At the OFR2 level, FeCo₃Ga₄ in No. 229 shows a formation energy of -0.21 eV/atom.
According to DFT-r2SCAN, ScTe (scandium monotelluride) in No. 194 has a formation energy of -1.32 eV/atom.
According to DFT-r2SCAN, η-Mn3N2 in I4/mmm has a formation energy of -0.58 eV/atom. Measurements on it find a formation enthalpy of -191.63 kJ/mol, or -0.39722 eV/atom (298 K).
According to DFT-r2SCAN, Li₃Cu₂O₄ in No. 12 has a formation energy of -1.43 eV/atom.
According to DFT-r2SCAN, Sr2Mg3H10 in C2/m has a formation energy of -0.44 eV/atom.
At the r2SCAN+rVV10 level, Ca₄Se₃Cl₂ in No. 166 shows a formation energy of -2.48 eV/atom.
At the DFT-r2SCAN level, PrNiHg in No. 189 shows a formation energy of -0.37 eV/atom.
According to DFT-r2SCAN, Mo₂Ni₃Ge in No. 194 has a formation energy of -0.18 eV/atom.
According to DFT-r2SCAN, Mn₇PdN₂ in No. 123 has a formation energy of -0.42 eV/atom.
According to DFT-r2SCAN, thortveitite-type indium pyrosilicate has a formation energy of -2.51 eV/atom.
At the DFT-r2SCAN level, LiPH₂Se₂ in No. 12 shows a formation energy of -0.45 eV/atom.
According to DFT-r2SCAN, ordered Mg₀.₇₅Hg₀.₂₅S in No. 215 has a formation energy of -1.29 eV/atom.
According to DFT-r2SCAN, xenotime YPO4 in I41/amd has a formation energy of -3.30 eV/atom.
At the r2SCAN+rVV10 level, La₈CdSn₅ in No. 82 shows a formation energy of -0.80 eV/atom.
According to DFT-HSE06, NaYO₂ (sodium yttrium oxide) in No. 15 has a formation energy of -2.89 eV/atom.
At the r2SCAN+U level, GdMo₂SbO₉ in No. 15 shows a formation energy of -2.30 eV/atom.
At the r2SCAN+rVV10 level, RbSnCl₃ (rubidium trichlorostannate) in No. 161 shows a formation energy of -1.67 eV/atom.
At the DFT-r2SCAN level, Mg2Nb2O7 in P21/c shows a formation energy of -2.95 eV/atom.
At the DFT-r2SCAN level, Y₄Rh₇As₆ in No. 229 shows a formation energy of -1.10 eV/atom.
According to r2SCAN+rVV10, Al₈BiAs₇ in No. 216 has a formation energy of -0.49 eV/atom.
At the r2SCAN+rVV10 level, BaHf(PO4)2 in C2/m shows a formation energy of -3.14 eV/atom.
At the r2SCAN+rVV10 level, Ga₂Te₂S in No. 44 shows a formation energy of -0.50 eV/atom.
According to DFT-r2SCAN, Rb₃BS₃ in No. 14 has a formation energy of -1.22 eV/atom.
At the DFT-r2SCAN level, Ce₃Si₂ in No. 127 shows a formation energy of -0.64 eV/atom.
At the DFT-PBEsol level, SrIr₄B₄ in No. 86 shows a formation energy of -0.47 eV/atom.
According to DFT-r2SCAN, KAs₂ in No. 12 has a formation energy of -0.46 eV/atom. Measurements on KAs2 (phase not stated) find a formation enthalpy of -0.4394 eV/atom (298 K).
According to DFT-r2SCAN, SrLa3MgAlO8 in Amm2 has a formation energy of -3.46 eV/atom.
At the r2SCAN+rVV10 level, Ag₂BeSiTe₄ in No. 82 shows a formation energy of -0.17 eV/atom.
At the r2SCAN+rVV10 level, Sm₂CuS in No. 63 shows a formation energy of -1.27 eV/atom.
According to r2SCAN+U, Bi₂NiO₆ in No. 162 has a formation energy of -0.93 eV/atom.
At the DFT-r2SCAN level, ZrNiZn₄ in No. 51 shows a formation energy of -0.28 eV/atom.
At the optB86b-vdW level, Pd2Se3 in R-3m shows a formation energy of -0.28 eV/atom.